DFT results

interstitial H in amorphous InGaZnO4 (cooled at 270 K/ps), charge -1, with H bonded to Zn at 1.65 Å, In at 1.88 Å, and 2.69 Å from the nearest O by r²SCAN (remark: a learned potential made the glass; this method's wavenumbers just missed their lab check) => maximum harmonic vibrational wavenumber of H 1740 cm-1, q_Bader(H) -0.46 e